DFT results

## InGaAlN$_{3}$ [Cm, #8], biaxially strained by +1.2% in the (010) plane
DFT (PBE) results
computed smallest direct gap: 0.992 eV

## ordered WSe$_{0.5}$Te$_{1.5}$ [P3m1, #156], at 6 GPa
rev-vdW-DF2 results
computed smallest direct gap: 0.869 eV